First-principles data

ZnSc2S4 in Pnma, no. 62
functional: DFT-r2SCAN
magnetic moment: 0.00 μB per atom

Mg5CrAs4 in P2_1/c, no. 14
functional: r²SCAN+rVV10
magnetic moment: 0.40 μB per atom

AgSbSe in Pnma
functional: r²SCAN+rVV10
magnetic moment: 0.00 μB per atom

WFe2CoP2 in Pmn2_1, no. 31
functional: DFT-r2SCAN
magnetic moment: 0.80 μB per atom

cubic silicon pyrophosphate in Pa-3, no. 205
functional: DFT-r2SCAN
magnetic moment: 0.00 μB per atom

MnFe5B3 in C2/m, no. 12
functional: DFT-r2SCAN
magnetic moment: 1.59 μB per atom

CrTiO4 in Cmmm, no. 65
functional: r²SCAN+U
magnetic moment: 0.33 μB per atom

BiIrSbO7 in P-1
functional: r²SCAN+rVV10
magnetic moment: 0.00 μB per atom

GaTi3O6 in P-1, no. 2
functional: r²SCAN+U
remark: the magnetic order is undecided
magnetic moment: 0.12 μB per atom

La2HfO4 in I4/mmm
functional: DFT-r2SCAN
magnetic moment: 0.00 μB per atom

triuranium silicide in C2/m, no. 12
functional: DFT-r2SCAN
remark: the magnetic order is undecided
magnetic moment: 0.00 μB per atom

Ti4RuGe in P3m1, no. 156
functional: DFT-r2SCAN
remark: the magnetic order is undecided
magnetic moment: 0.05 μB per atom

SrCaSc2O5 in Cmcm, no. 63
functional: DFT-r2SCAN
magnetic moment: 0.00 μB per atom

Ni3TiTe5 in P21/m
functional: r²SCAN+rVV10
remark: the magnetic order is undecided
magnetic moment: 0.04 μB per atom

LiGaSe2 in Pna21
functional: DFT-HSE06
magnetic moment: 0.00 μB per atom

Ni4SeS3 in P-6m2, no. 187
functional: DFT-r2SCAN
magnetic moment: 0.00 μB per atom

NiSi9 in P6_3/mmc, no. 194
functional: DFT-r2SCAN
magnetic moment: 0.00 μB per atom

TaCo3CuAs4 in P4/nmm, no. 129
functional: r²SCAN+rVV10
magnetic moment: 0.01 μB per atom

AgNiFeSnO5 in Pmn21
functional: r²SCAN+U
magnetic moment: 0.00 μB per atom

Zr2WN4 in Cm, no. 8
functional: DFT-r2SCAN
magnetic moment: 0.00 μB per atom

BiCu(CO3)2 in P3_121, no. 152
functional: r²SCAN+rVV10
magnetic moment: 0.00 μB per atom

Sc4MoN4 in I4/mmm, no. 139
functional: DFT-r2SCAN
magnetic moment: 0.00 μB per atom

YNbPd2Se5 in P1
functional: r²SCAN+rVV10
magnetic moment: 0.01 μB per atom

aluminum phosphate in I-42m, no. 121
functional: DFT-r2SCAN
magnetic moment: 0.00 μB per atom